Computed values

* Sb4Se3 in C2/m, P substituting for Se (site 3 of 3), 1 in 18: TM (remark: doubtful: it includes the strain energy of another functional's geometry) energy of substitution 0.69 eV
* La2 Pd3 Sn4 Zn1 in C222, Ag(Pd) center (5-fold site), 1 in 9: HSE06 energy of substitution 1.48 eV
* Lu1 O8 Sc1 Ta2 in P2, Mo(Ta) center (site 2 of 2), 1 in 4: LDA (remark: doubtful: it includes the strain energy of another functional's geometry) energy of substitution 3.95 eV
* Ge4 Ni7 Pd1 in Pm, Fe(Ni) center (site 2 of 7), 1 in 14: PBEsol energy of substitution 0.45 eV